Simulation summary

compound, system, functional, remark, "average Ta-N back-bond ICOHP before surface modification (bonds that stay intact, surface Ta that receives 1 added O) [eV]", mean ICOHP of remaining tantalum–nitrogen back bonds after the modification at surface Ta attached to 1 added O [eV]
"TaN(100) slab (cubic polymorph), initially bare, with O surface coverage of 7.8 atoms per square nanometre", surface area of 0.77 nm² per cell, r²SCAN+rVV10, "a rebuilt layer, which a real surface needn't reach; from a provisional projection; r2SCAN+rVV10's magnetism here may be an artefact; the starting surface has a lower form", -4.08, -4.11